We ran DFT (PBEsol) on VReS2Se2 (space group P3m1, no. 156) and found that its density of states within about 0.2 eV of the Fermi level is 0.898 states/eV per atom and its largest spin moment on one atom is 0.000 μB.

We ran DFT (PBEsol) on C15 ScAl2 (+1.5% uniaxial strain along [111], other dimensions held) and found that its density of states within about 0.2 eV of the Fermi level is 0.610 states/eV per atom, its energy relative to the unstrained cell is 2.183 meV/atom and its uniaxial stress, positive in tension is 2.554 GPa.

When Hg2AsF (space group P-6m2, no. 187) (+1.5% biaxial strain in the (0001) plane) is calculated with DFT (PBE), the density of states within about 0.2 eV of the Fermi level is 0.294 states/eV per atom, the mean Fermi velocity is 5.702 10⁵ m/s and the mean in-plane stress, positive in tension is 1.324 GPa.

When Fe5CoNi4 (space group P2/m, no. 10) (-0.5% biaxial strain in the (001) plane) is calculated with DFT (PBEsol), the density of states within about 0.2 eV of the Fermi level is 0.803 states/eV per atom, the spin polarisation near the Fermi level is -28.10 %, the largest spin moment on one atom is 2.492 μB, the energy relative to the unstrained cell is 0.752 meV/atom and the mean in-plane stress, positive in tension is -2.359 GPa.

We ran DFT (PBEsol) on SnGe2Si5 (space group P3m1, no. 156) (-0.8% biaxial strain in the (0001) plane) and found that its density of states within about 0.2 eV of the Fermi level is 0.135 states/eV per atom.

When Li2CrTe2 (space group P-4m2, no. 115) is calculated with rSCAN, the density of states within about 0.2 eV of the Fermi level is 0.374 states/eV per atom, the spin polarisation near the Fermi level is 100 % and the largest spin moment on one atom is 3.878 μB.

We ran DFT-LDA on antiperovskite Gd3AlC and found that its density of states within about 0.2 eV of the Fermi level is 0.529 states/eV per atom, its spin polarisation near the Fermi level is -17.13 % and its largest spin moment on one atom is 6.952 μB.

We ran DFT (PBE) on Ge3Sn (space group P6_3mc, no. 186) (remark: doubtful) and found that its density of states within about 0.2 eV of the Fermi level is 0.062 states/eV per atom.